Calculated properties

At the PET-OMAD-S (machine-learned potential) level, Ga2In4P5As (space group P3m1) shows a G_H of 32.43 GPa, a Young's modulus E in the Hill approximation of 83.67 GPa, an elastic tensor component C11 of 113.8 GPa, an elastic tensor component C12 of 43.58 GPa, an elastic tensor component C13 of 38.31 GPa and an elastic tensor component C33 of 130.1 GPa.